DFT results

Within r2SCAN on r2SCAN+rVV10 geometries, an antipolar Pbca Hf0.5Zr0.5O2 (010) slab in vacuum (6 cation layers) (indexed on a 10.0 × 5.2 × 5.1 Å cell, Hf and Zr in alternate planes, with 2 × (O replaced by NH) on each face per 51 Å² cell) (remark: not checked against measurements; sensitive to the arrangement of H) is found to have a size of the vacuum-level shift from one face to the other of 0.16 eV.